Simulation summary

[r2SCAN+U] MgCoTeO6 (No. 163): average Bader volume of Mg = 5.0 Å³, average Bader volume of Co = 6.5 Å³, average Bader volume of Te = 8.4 Å³, average Bader volume of O = 12.5 Å³